Al vacancy close to the Si<sub>3</sub>N<sub>4</sub>/Al<sub>0.25</sub>Ga<sub>0.75</sub>N interface for the two polar orientations of Al<sub>0.25</sub>Ga<sub>0.75</sub>N, Al<sub>0.25</sub>Ga<sub>0.75</sub>N (000-1) N-face against Si<sub>3</sub>N<sub>4</sub>, interface 2, 1.4 Å into Al<sub>0.25</sub>Ga<sub>0.75</sub>N, site bonded to 4 N | HISS (remark: one site in one model; a metastable level in HSE06; includes a wider rearrangement of the stack; the same calculation in HSE06 missed its lab check) | transition level above valence band of Al0.25Ga0.75N (+3/+2) 1.64 eV | transition level above valence band of Al0.25Ga0.75N (+2/+1) 1.38 eV